Calculated properties

Q: What does HSE06 give for C interstitial near the nitrided SiO$_2$/4H-SiC interface on the polar (0001) and (000-1) faces (0.4 Å into the 4H-SiC from interface 1, the Si face, (0001), of 4H-SiC against nitrided SiO2, bonded to 4 Si at charge +2, bonded to 4 Si at charge -2, Fermi level at the VBM of 4H-SiC, against graphite) (remark: one site in one model; the defect moves or rebonds away from this site; a charge may be bound only by the small cell; its depth differs with its charge; not checked against measurements)?
A: The formation energy of the defect with charge q = +2 is 3.05 eV.

Task: estimate the RPBE//rev-vdW-DF2 result for CH$_3$CHOH adsorbed on the (0001) surface of ruthenium precovered with 1.3 dmpd per nm² (1.59 nm² cell, dmpd: 2,4-dimethylpentadienyl) (remark: the same calculation in rev-vdW-DF2 missed its lab check on clean surfaces).
Answer: formation energy w.r.t. CH$_4$(g) + H$_2$O(g) + H$_2$(g) 2.65 eV

Task: estimate the HISS result for a near-interface oxygen vacancy in the Al$_2$O$_3$/In-terminated InP(001) stack (5.8 Å into the amorphous Al2O3 from interface 1, the upper cation-terminated (001) face of InP against Al2O3, at a site bonded to 3 Al, Fermi level at the VBM of InP, against O2 molecules) (remark: one site in one model; not checked against measurements).
Answer: formation energy of the defect with charge q = +1 4.85 eV and formation energy of the defect with charge q = 0 6.97 eV

Task: estimate the r²SCAN+rVV10//rev-vdW-DF2 result for CHCHCHCHCCC adsorbed on Mo(110) precovered with 10.7 O per nm² (1.12 nm² cell) (remark: the same calculation in rev-vdW-DF2 missed its lab check on clean surfaces; the layer rearranges into a higher form than its reference, and a lower one may exist; the layer has a lower arrangement that the search missed).
Answer: ΔE$_{form}$ (ref. CH$_4$(g) and H$_2$(g)) 9.59 eV and change in E$_{ads}$ with respect to the pristine surface (positive = less strongly bound) 3.23 eV

Q: What does optB88-vdW//rev-vdW-DF2 give for NiCpN adsorbed on Al-terminated NiAl(100) (remark: the same calculation in rev-vdW-DF2 missed its lab check)?
A: The formation energy ΔE$_f$ with respect to solid nickel and gaseous CH$_4$, NH$_3$ and H$_2$ is 3.85 eV.

Q: What does HSE06 give for the N_O defect in a-Ga-Zn-O (Ga/Zn = 1/1) (averaged over sites, Fermi level at E$_C$, chemical potentials from ½N$_2$ and ½O$_2$) (remark: a learned potential made the glass; not checked against measurements, and a related check on crystals missed)?
A: The formation energy at charge +1 is 6.21 eV and the formation energy at charge -1 is 3.38 eV.

Q: What does HSE06 give for interstitial H atom in the vicinity of the a-HfO$_2$/a-In$_2$O$_3$ interface (3.4 Å from interface 1 in a-HfO$_2$, bonded to 1 O for q = +1 and to 2 Hf for q = -1, E$_F$ at the VBM of a-In$_2$O$_3$, relative to H$_2$ molecules) (remark: one site in one model; not converged with the cell's size; its depth differs with its charge; not checked against measurements)?
A: The formation energy of the defect with charge q = -1 is 3.12 eV.

Task: estimate the optB88-vdW//rev-vdW-DF2 result for Ti(cyclo[CCHCHCHCH])(CH3)2Cp adsorbed on Si/Ti-terminated C54-TiSi2(131) (axes a < b < c) (remark: the same calculation in rev-vdW-DF2 missed its lab check; an adsorbate's ring lies on the surface, and has nearly left its metal).
Answer: formation energy with Ti(s), CH$_4$(g) and H$_2$(g) as reference states 9.54 eV

Task: estimate the optB88-vdW//rev-vdW-DF2 result for N(CH$_3$)$_2$/Si-terminated Mo$_3$Si(110) with an C precoverage of 8.9 nm⁻² (cell cross-section 1.35 nm^2) (remark: the same calculation in rev-vdW-DF2 missed its lab check on clean surfaces; the surface itself rearranges; may include a further rebuilding of the surface).
Answer: formation energy w.r.t. CH$_4$(g) + NH$_3$(g) + H$_2$(g) 0.41 eV and change in E$_{ads}$ with respect to the pristine surface (positive = less strongly bound) -0.51 eV

Task: estimate the RPBE//rev-vdW-DF2 result for atomic H adsorbed on Si-terminated tetragonal WSi$_2$(112) precovered with 6.4 CH per nm² (cell cross-section 1.24 nm^2) (remark: the same calculation in rev-vdW-DF2 missed its lab check on clean surfaces; the surface itself rearranges).
Answer: formation energy relative to H$_2$(g) -0.33 eV and change in E$_{ads}$ with respect to the pristine surface (positive = less strongly bound) 0.19 eV

Q: What does RPBE//rev-vdW-DF2 give for cyclo-CCH(O)CH$_2$CH$_2$CCHCHCH adsorbed on Rh(100) (remark: the same calculation in rev-vdW-DF2 missed its lab check)?
A: The formation energy w.r.t. H$_2$O(g) + CH$_4$(g) + H$_2$(g) is 10.19 eV.

Q: What does r²SCAN+rVV10//rev-vdW-DF2 give for CH$_3$N(CH$_2$)CH$_2$/Ni$_2$Al$_3$(10$\bar{1}$1) (Al-terminated) (remark: the same calculation in rev-vdW-DF2 missed its lab check)?
A: The formation energy w.r.t. CH$_4$(g) + NH$_3$(g) + H$_2$(g) is 1.64 eV.

Q: What does r²SCAN give for interstitial Ga atom in the vicinity of the a-Al$_2$O$_3$/a-InGaZn$_4$O$_7$ interface (0.2 Å into the amorphous Al2O3 from interface 1, bonded to 4 O at charge +3, bonded to 3 O + 2 Zn at charge +1, Fermi level at the VBM of amorphous InGaZn4O7, against α-Ga) (remark: one site in one model; not checked against measurements)?
A: The formation energy of the defect with charge q = +1 is -0.82 eV.

Q: What does optB88-vdW//rev-vdW-DF2 give for CCCC(CF$_2$)O adsorbed on Al/Cu-terminated θ-CuAl$_2$(101) (remark: the same calculation in rev-vdW-DF2 missed its lab check; the surface itself rearranges)?
A: The formation energy referenced to gas-phase CH$_4$, H$_2$O, HF and H$_2$ is 9.05 eV.

Task: estimate the RPBE//rev-vdW-DF2 result for Al(N(CH$_3$)$_3$) adsorbate on RuAl(110) with mixed Al/Ru termination (remark: the same calculation in rev-vdW-DF2 missed its lab check).
Answer: formation energy ΔE$_f$ with respect to solid aluminum and gaseous CH$_4$, NH$_3$ and H$_2$ 1.85 eV

Task: estimate the r²SCAN+rVV10//rev-vdW-DF2 result for adsorbed Rh(PF$_3$) on RhAl(110) (mixed Al/Rh termination, P precoverage 7.9 nm⁻²) (cell cross-section 1.01 nm^2) (remark: the same calculation in rev-vdW-DF2 missed its lab check on clean surfaces; the surface itself rearranges; the layer rearranges into a lower form than its reference; the search may have missed a lower arrangement of the layer).
Answer: formation energy ΔE$_f$ with respect to solid rhodium and gaseous HF, PH$_3$ and H$_2$ -2.80 eV and change in E$_{ads}$ with respect to the pristine surface (positive = less strongly bound) -0.34 eV